DFT results

## otherwise H-covered Si(110), band of the antisymmetric deformation of GeH3 bonded to Si (2 modes per cell) at the reacting site after the step GeH4(g) → GeH3* + H* (at two bonded surface atoms (bare Si and bare Si)), 1.3 nm² cell
DFT-PBEsol results
remark: not checked against measurements; the product may have lower forms
out-of-plane IR intensity per cell: 1.8 km/mol

## B4 zinc oxide, selenium incorporated on the oxygen sublattice, uncharged
DFT-r2SCAN results
off-center displacement of Se: 0.05 Å

## CHNH2(a) → CNH2(a) + H(a) on NiSi(111)-Ni/Si
harmonic transition-state theory on RPBE//rev-vdW-DF2 results
log10(k_1/s⁻¹), forward step, T = 200 °C: 2.6
log10(k_1/s⁻¹), forward step, T = 300 °C: 4.7
log10(k_1/s⁻¹), forward step, T = 400 °C: 6.1
log10 of the reverse rate constant in s⁻¹ at 300 °C, per site at unit coverages: 7.3

## SiF(OH)⁺ + F + 2e⁻ channel in electron ionization of gaseous SiF2(OH)
ωB97M-V//ωB97X-D3(BJ) results
remark: not checked against measurements
thermodynamic energy threshold E_thr at 0 K: 14.22 eV

## polar orthorhombic HfO2 (space group 29) with cation-site Ca at 3.12% and compensating O vacancies on 1.56% of the O sublattice, (111) thin film under +2% biaxial strain, one quasirandom Hf31CaO63 supercell
DFT-PBEsol results
remark: not checked against measurements
cell length a: 5.278 Å
cell length b: 5.064 Å
c-axis lattice parameter: 5.091 Å

## V substituting for W in a free-standing 2H-WSe2 monolayer
r2SCAN+rVV10 + spin-orbit coupling results
remark: a carrier spreads over the cell; such values missed their lab check
acceptor level (0/1−) above E_v: 0.40 eV
acceptor level (0/1−) below E_c: 1.01 eV
CTL (0/-1) w.r.t. vacuum: -4.69 eV

## gas-phase dissociative electron attachment e⁻ + HNsBu2 → NsBu2 + H⁻, parent molecule: di-sec-butylamine
ωB97M-V//ωB97X-D3(BJ) results
remark: not checked against measurements
thermodynamic energy threshold E_thr at 0 K: 3.14 eV

## bare Mo(110) surface, reaction Ru(EtCp)(dmpd) → Ru(EtCp)* + dmpd* (Ru(EtCp)(dmpd) = (2,4-dimethylpentadienyl)(ethylcyclopentadienyl)ruthenium), A = 1.12 nm² per cell
RPBE//r2SCAN+rVV10 results
remark: r2SCAN+rVV10 missed its lab check on barriers; a higher saddle may lie on the way
saddle-point energy relative to the isolated reactants: 0.16 eV
largest step barrier relative to a minimum on the path: 0.77 eV

## w-aluminum nitride, titanium in an interstitial position
DFT-HSE06 results
remark: a lower state may be missing; less sure for a partly filled d or f shell; the host's gap may be too narrow; this method missed its lab check
donor level (1+/0) above E_v: 4.88 eV
donor level (1+/0) below E_c: 0.71 eV

## (101) surface of α-cristobalite SiO2 with a single-silanol density of 4.9 nm⁻², etch step (*O)SnF3 + HF(g) + H2O(g) → *OH + H2O(g) + SnF4(g) (HF breaking the last Sn-O back bond, with H2O as the proton's relay; once the site has reacted with 2 HF; Sn in place of the reacting Si atom; the site also has a dative bond to *OH), simulation cell of 1.63 nm²
r2SCAN+rVV10 results
remark: not checked against measurements; other bonds change too
relative energy of the separated products (separated reactants = 0): 1.21 eV
ΔE (separated reactants → adsorbed products): -1.26 eV

## hexagonal Y3Ni7B2 (space group #194), geometry optimized at the r²SCAN level
LAK results
v_F (Fermi-surface average): 2.90 ×10⁵ m/s

## amorphous In-Ga-Zn oxide (In:Ga:Zn = 1:3:6), O atom (bonded to 1 Ga and 2 Zn at 1.83 to 1.94 Å), defect-free, quenched sample 1
HSE06 on r2SCAN geometries results
remark: such values missed their lab check; a learned potential made the glass; the sign means little, as η is near 1
nuclear quadrupole coupling constant C_Q of ¹⁷O: -4.68 MHz

## L12-ordered CuAu3, geometry optimized at the r²SCAN level
LAK results
product of bulk resistivity and electron mean free path, ρ₀λ, for constant mean free path: 9.72 ×10⁻¹⁶ Ω m²

## orthorhombic CaMgPd (space group #62), DFT-r2SCAN optimised structure, b_0 < a_0 < c_0
DFT-HSE06 results
v_F (Fermi-surface average): 8.01 ×10⁵ m/s

## 4H-SiC (space group P63mc), Cr on Si's site, 4H polytype, charge 0, spin 1, on the quasi-cubic site of Si, about C3v symmetry
DD-PBE0 on HSE06 geometries results
total carbon spin population: -0.23 electrons
total chromium spin population: 2.12 electrons
total silicon spin population: 0.11 electrons

## gas-phase dissociative ionization e⁻ + InCl2(dmae) → InCl2 + dmae⁺ (rearranged) + 2 e⁻, dmae: 2-dimethylaminoethoxo
PBE0-D3(BJ)//ωB97X-D3(BJ) results
remark: not checked against measurements
thermodynamic energy threshold E_thr at 0 K: 8.75 eV